Calculated properties

We ran r2SCANh on Zn3Si2P4Te (No. 5) and found that its calculated band gap is 1.82 eV.
When ordered BaIn2As0.5P1.5 (No. 156) is calculated with r2SCAN+rVV10, the energy of formation is -0.77 eV per atom.
We ran r2SCAN+rVV10 on K3BaBi4O12 (No. 229) and found that its bulk modulus is 124 GPa.
We ran r²SCAN on Mg3GaO2 (P63/mmc) and found that its net moment is 0.00 μB per atom.